Relaxed structures from a DFT study of the etch step (*N)2(*NH)Si(CF3) + HCl(g) → (*N)2(*NH)SiCl + CHF3(g) (HCl replacing CF3) on β-Si3N4(0001) with 6.0 NH2 and 6.0 NH per nm²

They can include metastable forms, forms that only their symmetry keeps from distorting, and reference structures, such as a clean host or a free molecule. Many lattices were held, and may come from another functional. Learned potentials proposed many of the starting structures, and made any amorphous part.

A slab (1 C, 3 F, 43 H, 68 N and 45 Si atoms), relaxed in r2SCAN+rVV10 with the first 60 atoms held:
160
Lattice="13.1581 0 0 -6.5791 11.3953 0 0 0 25" pbc="T T F"
H 10.907 0.976 6
H 6.859 1.361 6
H 1.971 1.461 6
H 4.328 4.775 6
H 0.28 5.159 6
H 8.55 5.26 6
H -2.251 8.573 6
H 6.859 8.958 6
H 1.971 9.058 6
H 4.546 1.866 6.36
H -0.657 2.727 6.36
H 9.269 3.005 6.359
H -2.033 5.664 6.36
H 5.922 6.525 6.36
H 2.689 6.803 6.359
H 4.546 9.463 6.36
H -0.657 10.323 6.36
H -3.89 10.602 6.359
N 8.772 0 7.197
Si 10.487 0.212 7.197
Si 7.731 1.379 7.197
Si 1.52 2.207 7.197
N -0.203 2.392 7.197
N 4.609 2.426 7.197
N 8.752 2.779 7.197
N 2.193 3.798 7.197
Si 3.908 4.011 7.197
Si 1.152 5.177 7.197
Si 8.099 6.006 7.197
N -1.97 6.225 7.197
N 6.376 6.191 7.197
N 2.173 6.577 7.197
N -4.386 7.597 7.197
Si -2.672 7.809 7.197
Si 7.731 8.975 7.197
Si 1.52 9.804 7.197
N -0.203 9.989 7.197
N 4.609 10.023 7.197
N -4.406 10.375 7.197
N 4.386 0 8.649
N 10.985 1.02 8.649
N 1.97 1.372 8.649
N 6.783 1.406 8.649
Si 5.059 1.591 8.649
Si -1.152 2.42 8.649
Si 9.251 3.586 8.649
N -2.193 3.799 8.649
N 4.406 4.818 8.649
N 0.203 5.205 8.649
N 8.549 5.171 8.649
Si -1.52 5.389 8.649
Si 5.427 6.218 8.649
Si 2.672 7.384 8.649
N 4.386 7.597 8.649
N -2.173 8.617 8.649
N 1.97 8.969 8.649
N 6.782 9.003 8.649
Si 5.059 9.188 8.649
Si -1.152 10.017 8.649
Si -3.908 11.183 8.649
N 8.773 -0.001 10.128
Si 10.493 0.198 10.101
Si 7.74 1.389 10.101
Si 1.506 2.212 10.094
N -0.219 2.388 10.098
N 4.614 2.413 10.095
N 8.759 2.794 10.095
N 2.192 3.8 10.126
Si 3.913 4.002 10.101
Si 1.158 5.192 10.101
Si 8.085 6.007 10.102
N -1.962 6.211 10.094
N 6.36 6.19 10.094
N 2.182 6.591 10.095
N -4.387 7.597 10.128
Si -2.666 7.797 10.102
Si 7.737 8.986 10.102
Si 1.506 9.804 10.102
N -0.219 9.989 10.093
N 4.618 10.01 10.094
N -4.4 10.389 10.094
Si 5.078 1.583 11.55
N 10.985 1.001 11.557
N 1.961 1.375 11.551
N 6.796 1.414 11.554
Si -1.172 2.405 11.557
Si 9.244 3.606 11.556
N -2.193 3.799 11.649
N 4.408 4.803 11.554
N 0.215 5.217 11.553
N 8.532 5.179 11.556
Si -1.505 5.388 11.557
Si 5.417 6.208 11.558
Si 2.668 7.402 11.557
N 4.386 7.598 11.647
N -2.172 8.602 11.553
N 1.951 8.974 11.556
N 6.795 9.018 11.555
Si 5.076 9.185 11.557
Si -1.163 10.002 11.554
Si -3.907 11.189 11.556
N -2.191 11.394 11.644
N -0.167 2.411 12.946
N 4.565 2.458 12.925
N 8.748 2.729 12.936
N 6.42 6.216 12.941
N -2.012 6.259 12.936
N 2.169 6.526 12.938
N -0.159 10.01 12.935
N 4.562 10.052 12.937
N -4.42 10.347 12.943
Si 10.473 0.226 13.024
Si 7.724 1.365 13.017
Si 1.522 2.233 12.971
Si 3.9 4.028 13.017
Si 1.14 5.166 13.019
Si 8.117 6.017 13.019
Si -2.682 7.83 13.021
Si 7.72 8.974 13.023
Si 1.535 9.804 13.021
N 2.195 3.798 13.149
N 8.766 -0.001 13.18
N -4.387 7.608 13.174
H 9.505 2.684 13.621
H -0.504 3.094 13.627
H -2.42 5.627 13.627
H 2.919 6.487 13.63
H 6.088 6.905 13.619
H 4.168 9.417 13.631
H -0.522 10.659 13.632
H 4.418 1.845 13.718
H -3.701 10.34 13.666
N 10.897 1.13 14.432
N 6.733 1.315 14.437
N 4.322 4.906 14.437
N 0.152 5.063 14.423
N 8.685 5.187 14.423
N -2.241 8.725 14.428
N 6.713 8.876 14.424
N 2.092 8.977 14.43
H 11.879 1.278 14.62
H 8.376 4.234 14.562
H 5.292 5.141 14.59
H -0.508 5.802 14.617
H 1.778 8.027 14.58
H -1.26 8.901 14.593
H 6.087 9.657 14.571
C 1.844 1.412 14.729
H 6.193 2.14 14.661
F 3.071 0.87 14.994
F 0.936 0.481 15.103
H 10.414 0.832 15.27
H 7.224 0.987 15.26
H 3.862 4.603 15.285
H 0.605 4.716 15.258
H 8.631 5.723 15.28
H -2.718 8.451 15.277
H 7.239 8.691 15.27
H 2.058 9.517 15.284
F 1.704 2.417 15.66
